DFT results

Within LAK ΔSCF on r2SCAN geometries, a Ga atom (neighbours O at 1.94, 1.95, 1.95 and 2.05 Å; H at 1.62 Å; nearest metal Ga at 2.93 Å; 1.62 Å from the defect) at an O vacancy holding one H (charge -1; as H on metal; the missing O was bonded to 3 Ga; nearest metals Ga at 1.6 Å, Ga at 1.9 Å, Ga at 2.4 Å, Ga at 3.2 Å and Ga at 3.5 Å) in Ga2O3 in the amorphous phase (remark: not checked against measurements; a learned potential made the glass; metals trap two of the electrons, and in HSE06 such forms are almost never as stable as charge +1; without the cell's charged background, about 0.2 eV higher per unit of positive charge) is found to have a Ga 2p BE shift vs. mean Ga BE of the defect-free film of 0.21 eV. the gas-phase reaction Ge(OMe)4 + H2S → Ge(OMe)3(SH) + MeOH was studied in transition-state theory on CCSD(T)//PBE0-D3(BJ) (remark: not checked against measurements; the barrier from the reactants' complex may be much higher), where its log10 of the pseudo-first-order rate coefficient (s⁻¹) at 200 °C under 100 Pa of the co-reactant equals -7.0, its log10 of the pseudo-first-order rate coefficient (s⁻¹) at 300 °C under 100 Pa of the co-reactant equals -5.4 and its log10 of the pseudo-first-order rate coefficient (s⁻¹) at 400 °C under 100 Pa of the co-reactant equals -4.2. CH3CH2CH2C adsorbed on the W(110) surface was studied in rev-vdW-DF2, where its smallest bond length between C of the adsorbate and W of the surface equals 2.09 Å and its maximum C–C bond distance in the adsorbate equals 1.53 Å. Tetrakis(dimethylamido)hafnium adsorbed on a full inhibitor layer of acetylacetone (enol) (bound by Hacac + OH* → C5H7O2* + H2O; 3.1 per nm²) on OH-terminated amorphous Ta2O5 (4.7 OH nm⁻²) (1.27 nm² supercell, gas pressure 10 Pa) was studied in transition-state theory on rev-vdW-DF2//r2SCAN+rVV10 (remark: not checked against measurements; one patch of a glass that a learned potential made; the slab has a lower form; with estimated vibrations), where its log10 of the fractional coverage of physisorbed or chemisorbed intact molecules in equilibrium with the gas at 250 °C, not counting reactions equals -9.0. the reaction WOBr(g) → WBr(g) + O(g) was studied in ωB97M-V//ωB97X-D3(BJ) (remark: not checked against measurements), where its bond dissociation energy D_0 equals 7.43 eV. Within HSE06 ΔSCF on r2SCAN+rVV10 geometries, a C atom (in a molecule with no bond to the surface; bonded to 3 H and C; one of 2 alike) of intact adsorbed acetylacetone (enol) on α-cristobalite SiO2(101) with 4.9 single silanols per nm² (coverage 0.61 per nm²) (remark: not checked against measurements) is found to have a C 1s core-level shift (CLS) referenced to the C atom bonded to 3 H and one C, 1.50 Å from the adjacent heavy atom, in an isolated acetylacetone molecule of -0.03 eV. Within r²SCAN, InP (indium phosphide) (space group F-43m) (under equibiaxial tensile strain in the (100) plane, relaxed along the normal) is found to have a strain along the plane normal under 0.8% biaxial strain of -0.9 %, a strain along the plane normal under 2% biaxial strain of -2.2 %, a strain along the plane normal under 4% biaxial strain of -4.6 %, a strain along the plane normal under 6% biaxial strain of -6.9 %, a strain along the plane normal under 8% biaxial strain of -9.5 % and a strain along the plane normal under 10% biaxial strain of -12.1 %. A Ga atom (neighbours O at 1.81, 1.86 and 1.92 Å; nearest metal In at 2.92 Å; 1.68 Å from the defect) with the most spin in its sphere at an O vacancy (charge +1; the missing O was bonded to 1 In, 1 Ga and 1 Zn; nearest metals Ga at 1.7 Å, Zn at 1.9 Å, In at 2.1 Å, In at 3.2 Å and Ga at 3.3 Å) in amorphous In-Ga-Zn oxide (In:Ga:Zn = 4:2:3) was studied in HSE06 on r2SCAN geometries (remark: a learned potential made the glass; this form is never the stable one in HSE06), where its s-channel spin population in the atom's projector augmented-wave sphere equals 0.118 electrons, its p-projected spin density integrated over the atomic PAW sphere equals 0.116 electrons and its nd↑ − nd↓ in the atom's PAW sphere equals 0.005 electrons.